Simulation summary

MgV4O8 (space group C2); r2SCAN+U; largest spin moment within a sphere: 1.39 μB; best other order less best altermagnet: -19 meV per magnetic atom
Mg₃MnO₄ (space group I4/mmm, #139); r2SCAN+U; largest spin moment within a sphere: 4.16 μB
FeSeBr₇ (space group Pc, #7); r2SCAN+U+rVV10; largest spin moment within a sphere: 3.88 μB; best other order less best altermagnet: -0.4 meV per magnetic atom
Mn₂Ga₂Sn (space group C2/m, #12); r²SCAN; largest spin moment within a sphere: 3.37 μB